Relaxed structures from a DFT study of Mn substituting for Ti at the coincidence interface of C54 TiSi2(001) with Ti-terminated TiN(111)

They can include metastable forms and reference structures, such as a clean host or a free molecule. Learned potentials proposed many of the starting structures, and made any amorphous part.

A periodic cell (MnN57Si84Ti117, net moment 5.4 μB), relaxed in r2SCAN with the first 59 atoms held:
259
Lattice="11.873 4.1324 0 2.3153 12.3972 0 -0.4881 -0.3071 22.7451" pbc="T T T"
N 1.489 0.721 18.71
N 5.993 2.881 18.668
N 3.136 3.07 18.7
N 7.623 5.269 18.695
N 4.684 5.479 18.718
N 9.222 7.666 18.739
N 3.45 8.088 18.72
N 10.833 10.036 18.676
N 7.937 10.29 18.726
N 2.166 10.709 18.737
N 12.441 12.46 18.709
N 9.554 12.662 18.678
N 6.671 12.865 18.701
N 11.152 15.067 18.676
N 10.489 5.062 18.759
N 1.853 5.725 18.753
N 12.097 7.457 18.769
N 6.315 7.886 18.763
N 5.061 10.464 18.775
Ti 6.109 4.567 19.762
Ti 10.93 11.698 19.77
Ti 0.026 -0.016 19.913
Ti 4.564 2.109 19.883
Ti 1.655 2.391 19.912
Ti 8.968 4.285 19.94
Ti 7.717 6.919 19.888
Ti 4.81 7.104 19.927
Ti 12.232 9.164 19.925
Ti 9.324 9.356 19.869
Ti 3.497 9.743 19.923
Ti 8.077 11.992 19.931
Ti 5.141 12.143 19.874
Ti 12.467 14.15 19.894
Ti 9.672 14.332 19.906
Ti 3.227 4.673 19.955
Ti 10.572 6.721 20.025
Ti 1.941 7.447 19.95
Ti 6.492 9.552 20.028
Si 1.203 1.204 22.134
Si 3.486 2.709 22.093
Si 8.522 5.519 22.101
Si 6.182 6.657 22.086
Si 1.659 9.376 22.079
Si 10.833 9.557 22.088
Si 8.543 10.79 22.101
Si 3.856 11.013 22.117
Si 8.488 13.602 22.071
Si 10.798 15.091 22.109
Si 3.765 5.577 22.229
Si 1.316 6.602 22.236
Ti 6.071 3.892 22.257
Ti 1.279 3.96 22.319
Ti 10.782 3.991 22.339
Ti 3.899 8.213 22.34
Ti 8.494 8.15 22.325
Ti 6.212 12.269 22.303
Ti 10.915 12.4 22.256
Si 10.831 6.714 22.496
Si 6.184 9.599 22.482
Ti 5.415 2.248 1.532
Ti 12.553 14.652 1.539
Si 7.854 3.648 1.599
Si 3.073 3.664 1.632
Si 5.359 4.991 1.611
Ti 7.795 6.375 1.619
Si 3.028 9.101 1.639
Ti 10.177 10.515 1.603
Si 3.06 11.891 1.629
Si 12.605 11.914 1.605
Si 5.344 13.263 1.597
Si 10.108 13.259 1.588
Ti 0.704 2.223 1.72
Si 10.123 5.021 1.692
Ti 3.043 6.379 1.685
Si 5.475 7.762 1.706
Si 10.168 7.768 1.725
Si 7.799 9.11 1.714
Si 12.494 9.118 1.684
Ti 5.387 10.534 1.702
Si 7.842 11.868 1.652
Si 5.475 3.628 3.748
Si 10.201 11.929 3.746
Si 7.714 13.266 3.736
Si 12.475 13.275 3.747
Si 0.643 0.824 3.824
Ti 3.053 2.247 3.76
Si 0.71 3.645 3.8
Si 10.232 3.63 3.778
Si 3.02 4.983 3.799
Si 7.758 4.966 3.788
Ti 5.423 6.352 3.799
Ti 10.177 6.37 3.838
Si 7.827 7.745 3.812
Si 3.069 7.771 3.798
Si 5.386 9.117 3.805
Si 10.139 9.147 3.791
Ti 3.02 10.514 3.788
Ti 7.79 10.519 3.798
Ti 12.541 10.537 3.776
Si 5.432 11.935 3.798
Ti 10.131 14.649 3.76
Si 4.308 1.608 5.884
Si 1.829 2.888 5.908
Si 6.585 2.932 5.932
Ti 4.245 4.305 5.931
Ti 9.001 4.314 5.944
Si 1.875 5.707 5.898
Si 6.66 5.687 5.947
Si 4.192 7.055 5.905
Ti 6.596 8.424 5.925
Ti 11.345 8.437 5.897
Ti 1.837 8.475 5.907
Si 4.243 9.838 5.912
Si 8.997 9.815 5.907
Si 6.555 11.179 5.893
Si 11.308 11.218 5.886
Ti 4.212 12.575 5.945
Ti 8.957 12.594 5.872
Si 11.381 13.998 5.917
Si 11.423 5.688 5.966
Si 8.933 7.035 5.957
Si 13.655 15.332 5.959
Ti 1.893 4.286 8.003
Si 1.784 7.065 8
Si 11.294 7.094 8.045
Ti 4.216 8.444 8.021
Si 6.641 9.843 8.012
Si 11.332 9.849 7.976
Si 8.966 11.194 7.974
Ti 6.561 12.599 7.975
Si 9.022 13.957 8.038
Si 1.94 1.569 8.104
Si 4.21 2.926 8.141
Si 4.234 5.721 8.068
Si 9.03 5.703 8.111
Si 6.535 7.045 8.087
Ti 8.96 8.449 8.097
Si 1.897 9.832 8.108
Si 4.184 11.159 8.069
Ti 11.325 12.587 8.084
Si 11.252 15.314 8.102
Ti 6.585 4.314 8.151
Ti 11.407 4.311 8.17
Si 12.453 9.053 9.946
Mn 5.558 2.154 10.031
Si 7.822 11.957 9.952
Ti 0.556 2.236 10.136
Ti 2.873 6.301 10.105
Ti 10.153 10.506 10.116
Ti 5.508 10.576 10.123
Ti 7.72 6.231 10.188
Si 5.474 7.929 10.206
Si 3.008 8.931 10.23
Ti 12.524 14.737 10.199
Si 7.746 3.531 10.331
Si 2.858 3.571 10.339
Si 10.109 7.862 10.341
Si 3.279 11.808 10.348
Si 12.47 11.955 10.346
Si 10.121 13.14 10.329
Si 5.62 13.329 10.304
Si 10.166 5.026 10.368
Si 5.145 5.239 10.383
Si 7.826 9.096 10.357
Ti 12.18 9.116 12.404
Ti 8.089 11.92 12.418
Ti 4.471 2.151 12.47
Ti 8.978 4.321 12.522
Ti 6.189 4.514 12.542
Ti 3.291 4.797 12.527
Ti 10.594 6.668 12.506
Ti 4.847 7.094 12.502
Ti 1.982 7.432 12.513
Ti 6.432 9.496 12.516
Ti 3.566 9.858 12.492
Ti 10.944 11.743 12.547
Ti 5.143 12.142 12.52
Ti 9.697 14.375 12.495
Ti -0.084 0.028 12.56
Ti 1.662 2.392 12.552
Ti 7.736 6.963 12.632
Ti 9.339 9.304 12.57
Ti 12.562 14.103 12.653
N 3.001 1.421 13.711
N 0.125 1.667 13.733
N 4.627 3.814 13.683
N 1.732 4.066 13.664
N 9.108 5.998 13.75
N 6.227 6.203 13.727
N 3.342 6.448 13.724
N 10.732 8.372 13.707
N 4.938 8.809 13.689
N 2.104 9.055 13.727
N 12.348 10.779 13.673
N 9.443 10.994 13.698
N 6.567 11.204 13.669
N 3.66 11.465 13.737
N 11.047 13.396 13.737
N 8.175 13.598 13.656
N 7.512 3.595 13.759
N 7.83 8.618 13.765
N 12.67 15.785 13.765
Ti 1.495 0.708 14.944
Ti 5.976 2.873 14.909
Ti 3.115 3.097 14.931
Ti 4.731 5.484 14.935
Ti 1.841 5.702 14.906
Ti 12.107 7.457 14.925
Ti 3.457 8.105 14.941
Ti 10.845 10.06 14.911
Ti 7.939 10.28 14.932
Ti 5.069 10.486 14.926
Ti 12.457 12.441 14.947
Ti 9.556 12.666 14.913
Ti 6.68 12.875 14.899
Ti 10.481 5.061 14.964
Ti 7.602 5.271 14.957
Ti 9.227 7.678 14.968
Ti 6.327 7.886 14.962
Ti 2.201 10.709 14.966
Ti 11.176 15.054 14.965
N -0.005 -0.008 16.237
N 4.485 2.144 16.193
N 1.609 2.381 16.218
N 8.993 4.339 16.229
N 6.097 4.543 16.204
N 3.215 4.768 16.206
N 10.612 6.725 16.23
N 7.724 6.942 16.232
N 4.831 7.157 16.224
N 1.959 7.373 16.213
N 12.219 9.117 16.208
N 9.333 9.329 16.217
N 6.445 9.544 16.228
N 3.577 9.765 16.231
N 10.941 11.718 16.198
N 8.054 11.938 16.201
N 5.188 12.152 16.21
N 12.568 14.12 16.227
N 9.671 14.325 16.2
Ti 2.985 1.428 17.484
Ti 0.116 1.66 17.527
Ti 7.491 3.607 17.465
Ti 4.592 3.824 17.468
Ti 1.726 4.046 17.51
Ti 9.109 6 17.521
Ti 6.207 6.224 17.485
Ti 3.336 6.425 17.502
Ti 10.726 8.382 17.506
Ti 7.818 8.602 17.524
Ti 4.951 8.831 17.533
Ti 2.059 9.044 17.5
Ti 12.338 10.776 17.474
Ti 9.438 10.982 17.462
Ti 6.562 11.206 17.507
Ti 3.685 11.436 17.498
Ti 11.062 13.391 17.471
Ti 8.184 13.602 17.468
Ti 12.685 15.789 17.519

A periodic cell (MnN57Si84Ti117, net moment 4.6 μB), relaxed in r2SCAN with the first 59 atoms held:
259
Lattice="11.873 4.1324 0 2.3153 12.3972 0 -0.4881 -0.3071 22.7451" pbc="T T T"
N 1.489 0.721 18.71
N 5.993 2.881 18.668
N 3.136 3.07 18.7
N 7.623 5.269 18.695
N 4.684 5.479 18.718
N 9.222 7.666 18.739
N 3.45 8.088 18.72
N 10.833 10.036 18.676
N 7.937 10.29 18.726
N 2.166 10.709 18.737
N 12.441 12.46 18.709
N 9.554 12.662 18.678
N 6.671 12.865 18.701
N 11.152 15.067 18.676
N 10.489 5.062 18.759
N 1.853 5.725 18.753
N 12.097 7.457 18.769
N 6.315 7.886 18.763
N 5.061 10.464 18.775
Ti 6.109 4.567 19.762
Ti 10.93 11.698 19.77
Ti 0.026 -0.016 19.913
Ti 4.564 2.109 19.883
Ti 1.655 2.391 19.912
Ti 8.968 4.285 19.94
Ti 7.717 6.919 19.888
Ti 4.81 7.104 19.927
Ti 12.232 9.164 19.925
Ti 9.324 9.356 19.869
Ti 3.497 9.743 19.923
Ti 8.077 11.992 19.931
Ti 5.141 12.143 19.874
Ti 12.467 14.15 19.894
Ti 9.672 14.332 19.906
Ti 3.227 4.673 19.955
Ti 10.572 6.721 20.025
Ti 1.941 7.447 19.95
Ti 6.492 9.552 20.028
Si 1.203 1.204 22.134
Si 3.486 2.709 22.093
Si 8.522 5.519 22.101
Si 6.182 6.657 22.086
Si 1.659 9.376 22.079
Si 10.833 9.557 22.088
Si 8.543 10.79 22.101
Si 3.856 11.013 22.117
Si 8.488 13.602 22.071
Si 10.798 15.091 22.109
Si 3.765 5.577 22.229
Si 1.316 6.602 22.236
Ti 6.071 3.892 22.257
Ti 1.279 3.96 22.319
Ti 10.782 3.991 22.339
Ti 3.899 8.213 22.34
Ti 8.494 8.15 22.325
Ti 6.212 12.269 22.303
Ti 10.915 12.4 22.256
Si 10.831 6.714 22.496
Si 6.184 9.599 22.482
Ti 5.417 2.242 1.53
Ti 12.554 14.645 1.538
Si 7.857 3.644 1.595
Si 3.075 3.658 1.629
Si 5.363 4.988 1.61
Ti 7.799 6.37 1.619
Si 3.029 9.097 1.643
Ti 10.179 10.507 1.601
Si 3.063 11.884 1.629
Si 7.845 11.859 1.648
Si 12.607 11.908 1.604
Si 5.345 13.255 1.597
Si 10.11 13.25 1.585
Ti 0.704 2.215 1.72
Si 10.126 5.013 1.694
Ti 3.046 6.376 1.685
Si 5.478 7.756 1.708
Si 10.169 7.762 1.725
Si 7.801 9.105 1.715
Si 12.498 9.112 1.685
Ti 5.389 10.526 1.706
Si 5.486 3.617 3.742
Si 10.218 11.919 3.739
Si 7.729 13.26 3.728
Si 12.491 13.267 3.748
Ti 10.149 14.639 3.75
Si 0.656 0.815 3.825
Ti 3.064 2.24 3.756
Si 0.723 3.637 3.799
Si 10.248 3.619 3.778
Si 3.03 4.976 3.793
Si 7.771 4.957 3.784
Ti 5.435 6.343 3.803
Ti 10.189 6.36 3.837
Si 7.838 7.74 3.813
Si 3.083 7.764 3.802
Si 5.399 9.108 3.816
Si 10.154 9.138 3.789
Ti 3.038 10.504 3.796
Ti 7.803 10.512 3.8
Ti 12.555 10.53 3.776
Si 5.446 11.927 3.801
Si 4.314 1.583 5.872
Si 1.841 2.875 5.903
Si 6.605 2.912 5.907
Ti 4.256 4.299 5.915
Ti 9.012 4.294 5.94
Si 1.894 5.698 5.897
Si 6.676 5.666 5.947
Si 4.205 7.047 5.921
Ti 6.615 8.4 5.938
Ti 11.359 8.427 5.897
Ti 1.85 8.46 5.913
Si 4.26 9.818 5.93
Si 9.011 9.798 5.903
Si 6.566 11.161 5.901
Si 11.322 11.204 5.886
Ti 4.221 12.559 5.949
Ti 8.971 12.573 5.857
Si 11.392 13.981 5.909
Si 11.432 5.674 5.969
Si 8.946 7.02 5.956
Si 13.67 15.312 5.971
Ti 1.897 4.276 8
Si 1.81 7.052 8.008
Si 11.31 7.077 8.043
Si 6.665 9.818 8.024
Si 11.359 9.835 7.978
Si 8.992 11.176 7.964
Ti 6.577 12.586 7.977
Si 9.029 13.925 7.994
Si 1.936 1.545 8.111
Si 4.216 2.904 8.056
Ti 6.594 4.284 8.133
Si 4.277 5.712 8.067
Si 9.056 5.687 8.098
Si 6.563 6.989 8.115
Ti 4.274 8.417 8.064
Ti 8.989 8.436 8.09
Si 1.929 9.81 8.12
Si 4.2 11.148 8.083
Ti 11.357 12.574 8.082
Si 11.29 15.301 8.103
Ti 11.415 4.302 8.177
Si 7.836 11.904 9.938
Si 12.472 9.036 9.96
Ti 0.568 2.239 10.142
Ti 5.579 2.247 10.096
Mn 7.842 6.226 10.052
Ti 2.896 6.279 10.109
Ti 5.506 10.527 10.133
Ti 10.172 10.48 10.112
Ti 12.564 14.75 10.198
Si 2.91 3.484 10.34
Si 7.824 3.643 10.328
Si 5.057 4.963 10.347
Si 5.628 7.855 10.275
Si 3.085 8.894 10.265
Si 12.486 11.959 10.345
Si 10.128 13.11 10.346
Si 5.61 13.29 10.309
Si 10.169 5.045 10.371
Si 10.06 7.822 10.354
Si 7.852 9.104 10.378
Si 3.298 11.811 10.357
Ti 12.183 9.125 12.416
Ti 8.094 11.945 12.411
Ti 4.448 2.153 12.521
Ti 8.986 4.33 12.533
Ti 6.191 4.519 12.535
Ti 3.283 4.79 12.527
Ti 10.601 6.679 12.517
Ti 7.716 6.989 12.495
Ti 4.808 7.119 12.516
Ti 1.978 7.432 12.512
Ti 6.429 9.513 12.531
Ti 3.553 9.873 12.507
Ti 5.133 12.143 12.533
Ti 9.694 14.383 12.486
Ti -0.086 0.033 12.564
Ti 1.65 2.39 12.567
Ti 9.342 9.309 12.575
Ti 10.947 11.746 12.553
Ti 12.554 14.104 12.652
N 2.986 1.417 13.729
N 0.118 1.67 13.744
N 4.626 3.825 13.698
N 1.728 4.067 13.671
N 9.091 6.016 13.712
N 6.223 6.221 13.675
N 3.329 6.444 13.73
N 10.729 8.377 13.706
N 7.825 8.611 13.744
N 4.932 8.819 13.691
N 2.097 9.059 13.731
N 12.345 10.783 13.681
N 9.441 11.001 13.699
N 6.566 11.213 13.675
N 11.043 13.4 13.742
N 8.176 13.606 13.677
N 7.506 3.597 13.752
N 3.653 11.471 13.75
N 12.665 15.789 13.765
Ti 5.979 2.881 14.914
Ti 3.109 3.1 14.944
Ti 7.595 5.291 14.929
Ti 4.732 5.492 14.933
Ti 1.84 5.706 14.913
Ti 12.101 7.462 14.933
Ti 9.216 7.674 14.948
Ti 6.328 7.877 14.944
Ti 3.452 8.111 14.946
Ti 10.842 10.059 14.916
Ti 7.937 10.282 14.924
Ti 5.062 10.487 14.937
Ti 9.554 12.666 14.914
Ti 6.674 12.872 14.91
Ti 1.488 0.713 14.955
Ti 10.475 5.065 14.964
Ti 2.191 10.715 14.97
Ti 12.454 12.441 14.951
Ti 11.17 15.064 14.965
N -0.013 -0.005 16.24
N 4.485 2.148 16.197
N 1.605 2.384 16.227
N 8.985 4.345 16.222
N 6.1 4.551 16.199
N 3.216 4.771 16.208
N 10.606 6.728 16.227
N 7.721 6.947 16.223
N 4.831 7.162 16.22
N 1.958 7.375 16.217
N 12.217 9.119 16.212
N 9.328 9.328 16.212
N 6.445 9.544 16.223
N 3.573 9.768 16.234
N 10.939 11.72 16.2
N 8.052 11.936 16.201
N 5.185 12.154 16.217
N 12.563 14.122 16.228
N 9.67 14.328 16.202
Ti 2.985 1.429 17.489
Ti 0.113 1.662 17.529
Ti 7.49 3.611 17.464
Ti 4.592 3.828 17.469
Ti 1.724 4.048 17.513
Ti 9.104 6.001 17.513
Ti 6.208 6.226 17.48
Ti 3.337 6.427 17.502
Ti 10.723 8.381 17.505
Ti 7.817 8.602 17.517
Ti 4.952 8.83 17.532
Ti 2.058 9.045 17.501
Ti 12.336 10.777 17.475
Ti 9.437 10.982 17.463
Ti 6.562 11.205 17.51
Ti 3.683 11.437 17.498
Ti 11.061 13.393 17.472
Ti 8.183 13.603 17.469
Ti 12.683 15.792 17.52

A periodic cell (MnN57Si84Ti117, net moment 2.3 μB), relaxed in r2SCAN with the first 59 atoms held:
259
Lattice="11.873 4.1324 0 2.3153 12.3972 0 -0.4881 -0.3071 22.7451" pbc="T T T"
N 1.489 0.721 18.71
N 5.993 2.881 18.668
N 3.136 3.07 18.7
N 7.623 5.269 18.695
N 4.684 5.479 18.718
N 9.222 7.666 18.739
N 3.45 8.088 18.72
N 10.833 10.036 18.676
N 7.937 10.29 18.726
N 2.166 10.709 18.737
N 12.441 12.46 18.709
N 9.554 12.662 18.678
N 6.671 12.865 18.701
N 11.152 15.067 18.676
N 10.489 5.062 18.759
N 1.853 5.725 18.753
N 12.097 7.457 18.769
N 6.315 7.886 18.763
N 5.061 10.464 18.775
Ti 6.109 4.567 19.762
Ti 10.93 11.698 19.77
Ti 0.026 -0.016 19.913
Ti 4.564 2.109 19.883
Ti 1.655 2.391 19.912
Ti 8.968 4.285 19.94
Ti 7.717 6.919 19.888
Ti 4.81 7.104 19.927
Ti 12.232 9.164 19.925
Ti 9.324 9.356 19.869
Ti 3.497 9.743 19.923
Ti 8.077 11.992 19.931
Ti 5.141 12.143 19.874
Ti 12.467 14.15 19.894
Ti 9.672 14.332 19.906
Ti 3.227 4.673 19.955
Ti 10.572 6.721 20.025
Ti 1.941 7.447 19.95
Ti 6.492 9.552 20.028
Si 1.203 1.204 22.134
Si 3.486 2.709 22.093
Si 8.522 5.519 22.101
Si 6.182 6.657 22.086
Si 1.659 9.376 22.079
Si 10.833 9.557 22.088
Si 8.543 10.79 22.101
Si 3.856 11.013 22.117
Si 8.488 13.602 22.071
Si 10.798 15.091 22.109
Si 3.765 5.577 22.229
Si 1.316 6.602 22.236
Ti 6.071 3.892 22.257
Ti 1.279 3.96 22.319
Ti 10.782 3.991 22.339
Ti 3.899 8.213 22.34
Ti 8.494 8.15 22.325
Ti 6.212 12.269 22.303
Ti 10.915 12.4 22.256
Si 10.831 6.714 22.496
Si 6.184 9.599 22.482
Ti 5.418 2.252 1.53
Ti 12.556 14.656 1.538
Si 3.077 3.668 1.629
Si 7.858 3.656 1.597
Si 5.363 4.997 1.61
Ti 7.8 6.381 1.619
Si 3.032 9.107 1.639
Ti 10.18 10.519 1.603
Si 3.063 11.897 1.628
Si 12.607 11.917 1.603
Si 5.345 13.268 1.597
Si 10.111 13.263 1.586
Ti 0.706 2.228 1.72
Si 10.126 5.026 1.69
Ti 3.046 6.385 1.683
Si 5.477 7.766 1.708
Si 10.171 7.774 1.724
Si 7.803 9.116 1.715
Si 12.5 9.123 1.685
Ti 5.391 10.538 1.703
Si 7.843 11.871 1.652
Si 5.482 3.63 3.743
Si 10.209 11.937 3.741
Si 7.721 13.275 3.734
Si 12.483 13.282 3.745
Si 0.647 0.831 3.823
Ti 3.058 2.254 3.758
Si 10.236 3.635 3.776
Si 0.713 3.651 3.802
Si 3.025 4.99 3.791
Si 7.763 4.973 3.789
Ti 5.429 6.357 3.801
Ti 10.181 6.375 3.834
Si 3.075 7.778 3.797
Si 7.832 7.752 3.814
Si 5.392 9.122 3.808
Si 10.144 9.149 3.791
Ti 3.029 10.52 3.788
Ti 7.796 10.525 3.802
Ti 12.545 10.544 3.775
Si 5.438 11.942 3.798
Ti 10.138 14.654 3.752
Si 4.312 1.611 5.877
Si 1.838 2.902 5.903
Si 6.598 2.939 5.918
Ti 4.25 4.321 5.914
Ti 9.009 4.319 5.945
Si 1.887 5.719 5.895
Si 4.195 7.065 5.908
Ti 6.605 8.43 5.929
Ti 1.842 8.483 5.904
Ti 11.349 8.451 5.903
Si 4.256 9.849 5.913
Si 9.007 9.823 5.913
Si 6.557 11.188 5.902
Si 11.31 11.22 5.889
Ti 4.214 12.585 5.944
Ti 8.97 12.596 5.865
Si 11.382 14.002 5.905
Si 6.667 5.693 5.955
Si 11.424 5.7 5.963
Si 8.942 7.039 5.954
Si 13.666 15.34 5.955
Ti 1.869 4.308 7.998
Si 1.785 7.067 8.001
Si 11.3 7.105 8.046
Ti 4.23 8.455 8.024
Si 6.665 9.855 8.022
Si 11.353 9.868 8.002
Si 8.968 11.19 7.99
Ti 6.582 12.61 7.979
Si 9.027 13.942 8.008
Si 1.931 1.572 8.106
Si 4.208 2.947 8.079
Si 4.256 5.729 8.06
Si 9.041 5.712 8.108
Si 6.553 7.055 8.104
Ti 8.966 8.458 8.089
Si 1.904 9.844 8.095
Si 4.189 11.176 8.071
Ti 11.352 12.592 8.07
Si 11.286 15.318 8.098
Ti 6.595 4.317 8.152
Ti 11.413 4.322 8.161
Si 12.521 9.103 9.983
Mn 10.166 10.517 10.047
Si 7.786 11.935 9.963
Ti 5.565 2.249 10.105
Ti 0.572 2.292 10.137
Ti 2.915 6.327 10.107
Ti 5.495 10.574 10.127
Ti 7.8 6.324 10.197
Si 5.482 7.936 10.213
Si 3.021 8.956 10.219
Ti 12.539 14.719 10.196
Si 2.935 3.531 10.318
Si 7.833 3.612 10.334
Si 10.184 7.975 10.327
Si 7.861 9.237 10.325
Si 12.459 11.879 10.316
Si 10.088 13.049 10.331
Si 5.567 13.332 10.302
Si 10.2 5.031 10.372
Si 5.157 5.145 10.36
Si 3.279 11.832 10.35
Ti 12.178 9.103 12.421
Ti 8.081 11.942 12.416
Ti 4.449 2.147 12.529
Ti 8.991 4.331 12.536
Ti 3.296 4.789 12.516
Ti 10.584 6.682 12.489
Ti 4.847 7.084 12.493
Ti 1.975 7.427 12.502
Ti 9.342 9.313 12.547
Ti 6.436 9.498 12.504
Ti 3.563 9.857 12.491
Ti 10.945 11.734 12.529
Ti 5.135 12.14 12.528
Ti 9.698 14.367 12.477
Ti -0.083 0.028 12.565
Ti 1.649 2.385 12.562
Ti 6.194 4.508 12.553
Ti 7.729 6.953 12.651
Ti 12.562 14.102 12.654
N 2.985 1.413 13.729
N 0.117 1.669 13.734
N 4.624 3.818 13.701
N 1.731 4.064 13.666
N 6.224 6.201 13.73
N 3.339 6.442 13.718
N 10.721 8.374 13.707
N 4.94 8.806 13.682
N 2.104 9.052 13.722
N 12.345 10.777 13.668
N 9.442 10.994 13.678
N 6.566 11.204 13.668
N 3.657 11.46 13.741
N 11.048 13.386 13.729
N 8.177 13.598 13.675
N 7.514 3.588 13.757
N 9.109 5.999 13.756
N 7.836 8.621 13.752
N 12.671 15.781 13.766
Ti 5.983 2.869 14.915
Ti 3.107 3.095 14.94
Ti 4.732 5.485 14.938
Ti 1.837 5.705 14.905
Ti 12.098 7.458 14.925
Ti 3.457 8.103 14.934
Ti 10.844 10.06 14.91
Ti 7.944 10.277 14.924
Ti 5.069 10.482 14.924
Ti 12.461 12.435 14.943
Ti 9.56 12.658 14.906
Ti 6.675 12.869 14.911
Ti 1.492 0.706 14.952
Ti 10.48 5.061 14.965
Ti 7.601 5.269 14.964
Ti 9.226 7.676 14.966
Ti 6.326 7.886 14.96
Ti 2.197 10.705 14.968
Ti 11.174 15.051 14.965
N -0.009 -0.011 16.24
N 4.484 2.143 16.197
N 1.604 2.381 16.223
N 8.993 4.335 16.229
N 6.096 4.543 16.207
N 3.213 4.768 16.207
N 10.611 6.724 16.232
N 7.724 6.944 16.234
N 4.831 7.158 16.223
N 1.961 7.372 16.212
N 12.218 9.117 16.207
N 9.332 9.33 16.213
N 6.446 9.546 16.224
N 3.577 9.762 16.229
N 10.941 11.717 16.196
N 8.054 11.936 16.201
N 5.186 12.15 16.214
N 12.568 14.116 16.227
N 9.672 14.321 16.201
Ti 2.985 1.427 17.488
Ti 0.115 1.66 17.528
Ti 7.491 3.607 17.466
Ti 4.592 3.824 17.47
Ti 1.724 4.047 17.512
Ti 9.108 5.999 17.52
Ti 6.207 6.225 17.485
Ti 3.335 6.426 17.502
Ti 10.725 8.383 17.504
Ti 7.819 8.602 17.522
Ti 4.952 8.829 17.532
Ti 2.058 9.042 17.499
Ti 12.336 10.776 17.472
Ti 9.437 10.982 17.463
Ti 6.561 11.204 17.508
Ti 3.684 11.435 17.498
Ti 11.062 13.39 17.469
Ti 8.184 13.602 17.468
Ti 12.685 15.788 17.52
